First-principles data

orthorhombic tantalum zirconium silicide (TaZrSi) in Fmmm, orthorhombic by HISS -> density of states within about 0.2 eV of the Fermi level 0.422 states/eV per atom
hexagonal Y-Hf-Al compound YHf2Al6 in P6/mmm, hexagonal by r2SCAN+SOC -> density of states within about 0.2 eV of the Fermi level 0.314 states/eV per atom
NbInSn in Cmcm by DFT-r2SCAN -> density of states within about 0.2 eV of the Fermi level 0.335 states/eV per atom
TiWGeSi3 in C2 by DFT-r2SCAN -> density of states within about 0.2 eV of the Fermi level 0.304 states/eV per atom, Drude plasma energy (mean over directions) 3.277 eV, resistivity times mean free path, ρλ (mean over directions) 22.23 10⁻¹⁶ Ω m²